Computed values

ferroelectric Pca2_1 Hf0.5Zr0.5O2(001) film sandwiched between O-terminated IrO2(100) electrodes under short-circuit conditions, 8 cation planes thick, ordered alloy, rutile IrO2 strained to fit the film, abrupt single-domain model, polarization counted from cubic fluorite, with 1/2 O added and 1/2 H added for each outermost cation at its top interface, polarized toward the top interface by r2SCAN+rVV10 (remark: not checked against measurements; sensitive to spin) => electric displacement field at the center of the film 55.5 μC/cm2